DFT results

With r²SCAN, we obtain for KCuS2 in Cmcm, No. 63 an enthalpy of formation of -0.68 eV/atom.

Calculations on K3SrB5O10 in P-1, No. 2 with r²SCAN, of the electrons alone, at long wavelengths yield a n_max − n_min of 0.045 and a refr. index of 1.561.